Simulation summary

diamond (carbon), substitutional La, charge -1, no free-carrier scattering by r2SCAN + T-matrix and Boltzmann transport (remark: this method missed its lab check on dopants that give free carriers) => defect density required to reduce the lattice thermal conductivity by 10% at 300 K 1.3e+18 cm⁻³, defect density required to reduce the lattice thermal conductivity by 50% at 300 K 1.4e+19 cm⁻³
beta-silicon carbide, Al-on-Si substitution, charge -1, no free-carrier scattering by HSE06 (partly with r2SCAN force constants) + T-matrix and Boltzmann transport (remark: the same calculation in r2SCAN missed its lab check on dopants that give free carriers; the defect's scattering is probably a little low) => defect density required to reduce the lattice thermal conductivity by 10% at 300 K 6e+19 cm⁻³
wurtzite aluminum nitride (P63mc), Cd-on-Al substitution, charge -1, no free-carrier scattering, averaged over directions by PBEsol (partly with r2SCAN force constants) + T-matrix and Boltzmann transport (remark: the same calculation in r2SCAN missed its lab check on dopants that give free carriers; the defect's scattering is probably a little low; from a small supercell, whose images affect the defect strongly) => defect density required to reduce the lattice thermal conductivity by 10% at 300 K 2.3e+18 cm⁻³, defect density required to reduce the lattice thermal conductivity by 50% at 300 K 5.3e+19 cm⁻³
ZB indium phosphide, Sb-on-P substitution, neutral by HSE06 (partly with r2SCAN force constants) + T-matrix and Boltzmann transport (remark: the same calculation in r2SCAN missed its lab check) => defect density required to reduce the lattice thermal conductivity by 10% at 300 K 2.4e+18 cm⁻³, defect density required to reduce the lattice thermal conductivity by 50% at 300 K 6.2e+19 cm⁻³
wurtzite GaN (P63mc), Zn on Ga's site, charge -1, no free-carrier scattering, averaged over directions by PBEsol (partly with r2SCAN force constants) + T-matrix and Boltzmann transport (remark: the same calculation in r2SCAN missed its lab check on dopants that give free carriers; the defect's scattering is probably a little low) => defect density required to reduce the lattice thermal conductivity by 10% at 300 K 3.7e+19 cm⁻³, defect density required to reduce the lattice thermal conductivity by 50% at 300 K 7.1e+20 cm⁻³
diamond-cubic germanium (Fd-3m), Mg interstitial, charge +2, no free-carrier scattering by HSE06 (partly with r2SCAN force constants) + T-matrix and Boltzmann transport (remark: the same calculation in r2SCAN missed its lab check on dopants that give free carriers) => defect density required to reduce the lattice thermal conductivity by 10% at 300 K 3.5e+19 cm⁻³
cubic gallium arsenide, Se-on-As substitution, charge +1, no free-carrier scattering by PBEsol (partly with r2SCAN force constants) + T-matrix and Boltzmann transport (remark: the same calculation in r2SCAN missed its lab check on dopants that give free carriers; the defect's scattering is probably a little low) => defect density required to reduce the lattice thermal conductivity by 10% at 300 K 1.1e+20 cm⁻³
indium gallium zinc oxide (ZnInGaO4) (R3m), oxygen monovacancy (V_O), ordered model, (1 Ga + 3 Zn)-coordinated O site, neutral, averaged over directions by HSE06 (partly with r2SCAN force constants) + T-matrix and Boltzmann transport (remark: the same calculation in r2SCAN missed its lab check; the real, disordered material conducts heat much less well; a lower structure may have been missed; this charge state may not be the stable one) => defect density required to reduce the lattice thermal conductivity by 10% at 300 K 3.1e+19 cm⁻³, defect density required to reduce the lattice thermal conductivity by 50% at 300 K 6.6e+20 cm⁻³
zinc-blende GeSi (F-43m), interstitial B, ordered model, charge +1, no free-carrier scattering by r2SCAN + T-matrix and Boltzmann transport (remark: this method missed its lab check on dopants that give free carriers; the real, disordered material conducts heat much less well) => defect density required to reduce the lattice thermal conductivity by 10% at 300 K 1.1e+19 cm⁻³, defect density required to reduce the lattice thermal conductivity by 50% at 300 K 2.4e+20 cm⁻³
zinc-blende ZnSe, Sn-on-Zn substitution, charge +2, no free-carrier scattering by r2SCAN + T-matrix and Boltzmann transport (remark: this method missed its lab check on dopants that give free carriers; the defect's scattering is probably a little low; the change in the bonds probably reaches beyond the atoms calculated) => defect density required to reduce the lattice thermal conductivity by 10% at 300 K 3.9e+19 cm⁻³, defect density required to reduce the lattice thermal conductivity by 50% at 300 K 6e+20 cm⁻³
α-gallium(III) oxide (R-3c), Al-on-Ga substitution, neutral, averaged over directions by r2SCAN + T-matrix and Boltzmann transport (remark: this method missed its lab check) => defect density required to reduce the lattice thermal conductivity by 10% at 300 K 4.5e+20 cm⁻³